* W2IrRh (110) surface [P4/mmm], 3.9 Å film: r2SCAN+SOC work function 4.58 eV
* NbMo2Al8 (100) surface [C2/m], 13.6 Å film: r2SCAN meta-GGA work function 3.85 eV
* ScMnSi (100) surface [P4/nmm], 9.4 Å film: r2SCAN meta-GGA (remark: doubtful) work function 3.79 eV
* CaF2-type PtAl2 (311) surface, 7.1 Å film: r2SCAN meta-GGA work function 4.51 eV
* MgCuSb (10-10) surface [P63mc], 7.5 Å film: r2SCAN meta-GGA work function 4.20 eV
* CdCl2-type CoCl2 [R-3m], sheet, 1 layer: DFT-LDA work function 6.08 eV
* Ta4Ga2C [Pbam], (100) surface, 7.2 Å film: GGA-PBEsol work function 4.46 eV
* L12 Fe3Ni [Pm-3m], (111) surface, 8.0 Å film: optB86b-vdW work function 5.16 eV
* FeCoPd2 [I4/mmm], (100) surface, 3.7 Å film: HSE06 hybrid DFT (remark: doubtful: the cells may be in different spin or electronic states, so their differences needn't come from the stated change) work function 4.69 eV
* PtCu2Al (110) surface [F-43m], 4.2 Å film: WC work function 4.77 eV
* MnRhCoSi (110) surface [F-43m], 6.1 Å film: GGA-PBEsol work function 4.78 eV
* LaPtAs, (110)-cut slab, about 7 Å thick (on the ordered crystal's own axes), with Eu for the outermost La: GGA-PBEsol work function 3.75 eV
* Cu5Al4 (110) surface [I4/mmm], 22.2 Å film: r2SCAN meta-GGA work function 4.52 eV
* Ca2NiCuSn4 (010) surface [Amm2], 6.5 Å film: BEEF-vdW work function 3.96 eV
* FeNiTe [P-3m1], sheet, 2 layers: rVV10 work function 4.14 eV
* Mg2ZrRh (100) surface [I4/mmm], 6.4 Å film: r2SCAN meta-GGA work function 3.72 eV
* ordered HfSe1.2Te0.8, Sb_{Te} (site 3 of 4) in a sheet, 1 in 8: DFT-LDA work function 5.30 eV
* NiBi2 (110) surface [Pa-3], 6.9 Å film: HSE06 hybrid DFT work function 4.10 eV
* YIrBi (10-10) surface [P-62m], 6.6 Å film: r2SCAN+SOC work function 3.19 eV
* TaMo3 (110) surface [Fm-3m], 11.2 Å film: HSE06 hybrid DFT work function 4.59 eV
* YPd2Sn (110) surface [Fm-3m], 7.1 Å film: r2SCAN meta-GGA work function 3.61 eV
* HfTi2Ge2 (100) surface [P4/mbm], 10.4 Å film: r2SCAN+SOC work function 3.97 eV
* NiIn6Bi2 [P-62m], (10-10) surface, 20.6 Å film: N12 work function 3.76 eV
* InVO4, (001) film, about 7 Å thick, with Se for the outermost O: DFT-LDA work function 5.10 eV